Q: What does rev-vdW-DF2//r2SCAN+rVV10 give for the reaction O-H* + Ru(dmbd)(CO)3 → O-Ru(CO)3(dmbd·H)* (Ru(dmbd)(CO)3 = tricarbonyl(2,3-dimethylbutadiene)ruthenium) at a full inhibitor layer of (dimethylamino)trimethylsilane (bound by SiMe3(NMe2) + H* → SiC3H9* + C2H7N; 2.8 per nm²) on amorphous SiO2 with 4.1 OH per nm² (1.45 nm² cell) (remark: not checked against measurements; a higher saddle may lie on the way; one patch of a glass that a learned potential made; the slab has a lower form)?
A: The transition-state energy (relative to the separated reactants) is 3.26 eV and the activation barrier (from the adsorbed state) is 3.77 eV.

Q: What does rev-vdW-DF2//r2SCAN+rVV10 give for the reaction Mo(CO)6 → Mo(CO)5* + CO at a full inhibitor layer of acetic acid (bound by AcOH + OH* → C2H3O2* + H2O; 5.4 per nm²) on a-Al2O3 slab with 7.2 surface OH per nm² (1.11 nm² surface unit cell) (remark: not checked against measurements; a surface atom is drawn up, over an unknown barrier; an unconfirmed saddle; one patch of a glass that a learned potential made; the reference layer relaxed to a lower form; the slab has a lower form)?
A: The transition-state energy (relative to the separated reactants) is 2.26 eV and the activation barrier (from the adsorbed state) is 2.66 eV.

Task: estimate the HSE06-D3(BJ)//r2SCAN+rVV10 result for the reaction N-H* + Ru(EtCp)2 → N-Ru(EtCp)* + EtCpH (Ru(EtCp)2 = bis(ethylcyclopentadienyl)ruthenium) at a full inhibitor layer of pivalic acid (bound by tBuCOOH + NH2* → C5H9O2* + NH3; 3.4 per nm²), less one molecule per cell, on a-Si3N4 surface bearing 4.3 NH2 groups and 4.3 NH groups per nm² (1.16 nm² surface unit cell) (remark: not checked against measurements; a higher saddle may lie on the way; its edge-sharing tetrahedra may be unusually reactive; one patch of a glass that a learned potential made; the slab has a lower form).
Answer: transition-state energy (relative to the separated reactants) 3.58 eV, activation barrier (from the adsorbed state) 4.43 eV and shift of the transition-state energy by the inhibitor (inhibited less uninhibited surface, each at its best site) 1.90 eV

Task: estimate the optB88-vdW//r2SCAN+rVV10 result for the reaction Mo(cht)(CO)3 → C10H7MoO3* + H* (by C-H scission; Mo(cht)(CO)3 = tricarbonyl(cycloheptatriene)molybdenum) at a full inhibitor layer of (dimethylamino)trimethylsilane (bound by SiMe3(NMe2) → SiC5H14N* + ½ H2; 2.0 per nm²) on bare W(110) (1.48 nm² cell) (remark: not checked against measurements; the inhibitors move aside, over an unknown barrier).
Answer: transition-state energy (relative to the separated reactants) 0.94 eV, activation barrier (from the adsorbed state) 1.74 eV, shift of the transition-state energy by the inhibitor (inhibited less uninhibited surface, each at its best site) 5.65 eV and reaction energy (from the separated reactants to the adsorbed products) -0.13 eV

Task: estimate the rev-vdW-DF2//r2SCAN+rVV10 result for the reaction Hf(NMe2)4 → C8H23HfN4* + H* (by C-H scission; Hf(NMe2)4 = tetrakis(dimethylamido)hafnium) at a full inhibitor layer of butanethiol (bound by BuSH → C4H9S* + ½ H2; 5.4 per nm²) on clean platinum (111) surface (1.67 nm² surface unit cell) (remark: not checked against measurements; a higher saddle may lie on the way; a surface atom is drawn up, over an unknown barrier; an unconfirmed saddle).
Answer: transition-state energy (relative to the separated reactants) 2.14 eV, activation barrier (from the adsorbed state) 2.66 eV and shift of the transition-state energy by the inhibitor (inhibited less uninhibited surface, each at its best site) 4.90 eV

Task: estimate the RPBE//r2SCAN+rVV10 result for the reaction WF6 → WF5* + F* (with further changes of bonds) on OH-terminated disordered RuO2 layer on Ru(0001) at 3.8 OH/nm², modelling native ruthenium oxide (1.57 nm² surface unit cell) (remark: r2SCAN+rVV10 missed its lab check on barriers; its electronic state is in doubt; one patch of a glass that a learned potential made).
Answer: transition-state energy (relative to the separated reactants) 0.69 eV

Task: estimate the optB88-vdW//r2SCAN+rVV10 result for the reaction Mo(cht)(CO)3 → Mo(cht)(CO)2* + CO* (Mo(cht)(CO)3 = tricarbonyl(cycloheptatriene)molybdenum) at a full inhibitor layer of butanal (bound by butanal → C4H7O* + ½ H2; 5.9 per nm²) on bare Mo(110) (1.54 nm² cell) (remark: not checked against measurements; from a constrained structure, not a true saddle).
Answer: transition-state energy (relative to the separated reactants) 4.00 eV, activation barrier (from the adsorbed state) 4.71 eV and shift of the transition-state energy by the inhibitor (inhibited less uninhibited surface, each at its best site) 8.64 eV

Q: What does rev-vdW-DF2//r2SCAN+rVV10 give for the reaction Ru(chd)(CO)3 → C9H7O3Ru* + H* (by C-H scission; Ru(chd)(CO)3 = tricarbonyl(1,3-cyclohexadiene)ruthenium) at a full inhibitor layer of butylphosphonic acid (bound by BuPO3H2 → PC4H10O3* + ½ H2; 5.7 per nm²) on clean ruthenium (0001) surface (1.57 nm² surface unit cell) (remark: not checked against measurements; a surface atom is drawn up, over an unknown barrier; from a constrained structure, not a true saddle; the reference layer relaxed to a lower form)?
A: The transition-state energy (relative to the separated reactants) is 6.30 eV, the activation barrier (from the adsorbed state) is 6.71 eV and the shift of the transition-state energy by the inhibitor (inhibited less uninhibited surface, each at its best site) is 8.70 eV.

Task: estimate the optB88-vdW//r2SCAN+rVV10 result for the reaction [CH3O]* + HfCl4 → Cl* + [CH3O]HfCl3 at a full inhibitor layer of trimethoxy(propyl)silane (bound by Si(nPr)(OMe)3 → SiC5H13O2* + CH3O*; 1.7 per nm²) on pristine (100) surface of TiN (1.78 nm² surface unit cell) (remark: not checked against measurements; from a constrained structure, not a true saddle; the top may be a constrained point on the way into the layer).
Answer: transition-state energy (relative to the separated reactants) -0.46 eV

Task: estimate the rev-vdW-DF2//r2SCAN+rVV10 result for the reaction O-H* + HfCl4 → O-HfCl3* + HCl at a full inhibitor layer of butanethiol (bound by BuSH + OH* → C4H9S* + H2O; 3.0 per nm²), less one molecule per cell, on hydroxylated m-ZrO2(-111), bridging OH coverage 4.5 nm⁻² (1.33 nm² surface unit cell) (remark: not checked against measurements; from a constrained structure, not a true saddle; the products lie above the transition state).
Answer: transition-state energy (relative to the separated reactants) -1.60 eV and shift of the transition-state energy by the inhibitor (inhibited less uninhibited surface, each at its best site) 0.36 eV

Task: estimate the r2SCAN+rVV10 result for the reaction CoCp2 → C10H9Co* + H* (by C-H scission; CoCp2 = bis(cyclopentadienyl)cobalt) at a full inhibitor layer of acetylacetone (enol) (bound by Hacac → C5H7O2* + ½ H2; 2.7 per nm²), less one molecule per cell, on clean copper (111) surface (1.48 nm² surface unit cell) (remark: not checked against measurements; the inhibitors move aside, over an unknown barrier).
Answer: transition-state energy (relative to the separated reactants) 0.12 eV, activation barrier (from the adsorbed state) 1.18 eV, shift of the transition-state energy by the inhibitor (inhibited less uninhibited surface, each at its best site) 0.25 eV and reaction energy (from the separated reactants to the adsorbed products) -0.78 eV

Task: estimate the rev-vdW-DF2 on r2SCAN+rVV10 geometries result for the reaction P-O + H2O → P-OH + H-O of one molecule with one P-O bond in B/P co-doped amorphous silica (3 B and 2 P per 14 Si, Si28B6P4O75 supercell) (P–O scission at a site chosen as representative, 1.57 Å bond, target P bound to 4 O, leaving-group O shared by 1 P and 1 Si with a bridging angle of 127°) (remark: barely checked against measurements; the glass is a bond-switching model; other bonds change too; probably about 0.2 eV too low, to judge by coupled cluster on molecules; the highest of 3 saddles; the H passes by way of another atom; a higher saddle may lie on the way).
Answer: transition-state energy (relative to the free gas and the empty glass) 1.28 eV

Q: What does rev-vdW-DF2//r2SCAN+rVV10 give for the reaction [C4H9O3P]H* + MoO2Cl2 → [C4H9O3P]MoO2Cl* + HCl at a full inhibitor layer of butylphosphonic acid (bound by BuPO3H2 + OH* → PC4H10O3* + H2O; 3.4 per nm²), less one molecule per cell, on amorphous MoO3 with 4.1 OH per nm² (a model of molybdenum's native oxide) (1.46 nm² cell) (remark: not checked against measurements; a structure isn't fully relaxed; from a constrained structure, not a true saddle; one patch of a glass that a learned potential made; the reference layer relaxed to a lower form)?
A: The transition-state energy (relative to the separated reactants) is 0.18 eV and the activation barrier (from the adsorbed state) is 0.74 eV.

Task: estimate the HSE06-D3(BJ)//r2SCAN+rVV10 result for the reaction O-[C6H11]* + MoCl5 → O-MoCl4* + [C6H11]Cl at a full inhibitor layer of 3-hexyne (bound by hexyne + H* → C6H11*; 2.5 per nm²), less one molecule per cell, on amorphous HfO2 with 6.7 OH per nm² (1.19 nm² cell) (remark: not checked against measurements; one patch of a glass that a learned potential made).
Answer: transition-state energy (relative to the separated reactants) 0.32 eV, activation barrier (from the adsorbed state) 2.50 eV, reaction energy (from the separated reactants to the adsorbed products) -1.57 eV and reaction energy (from the separated reactants to the separated products) -1.18 eV

Q: What does r2SCAN+rVV10 give for the reaction Ru(EtCp)2 → Ru(EtCp)* + EtCp* (Ru(EtCp)2 = bis(ethylcyclopentadienyl)ruthenium) on bare Co(0001) (0.84 nm² cell) (remark: this method missed its lab check on barriers; a higher saddle may lie on the way; crowded by its periodic images)?
A: The transition-state energy (relative to the separated reactants) is -0.61 eV.